First-principles data

r2SCAN+D3(BJ) predicts that the (100) surface of Cs2HgSnTe4 [I-42m] (4.5 Å film) has an electron affinity of 3.47 eV.
rVV10 gives Nb substituting for V in Hf2TiV2S10 [P-3m1] (1 in 6) an electronic density of states near the Fermi level (within about 0.4 eV) of 0.375 states/eV per atom, a spin polarization P close to the Fermi level of 62.63 %, a total spin moment per cell of 5.992 Bohr magnetons and a maximum atom-resolved spin moment of 1.290 Bohr magnetons.
DFT (r2SCAN) gives Zr2TaWC4 [P2/m] a lattice parameter along the a axis of 5.552 Å, a cell parameter along the b axis of 3.206 Å and a lattice parameter c of 5.588 Å.
DFT (PBEsol) gives the In<sub>Pd</sub> defect in L12 PdCu<sub>3</sub> [Pm-3m] (1 in 8) a lattice parameter along the a axis of 3.670 Å, an avg. dopant–NN distance (12 neighbors) of 2.636 Å and a ΔV<sub>atom</sub>/V<sub>atom</sub> of 1.306 %.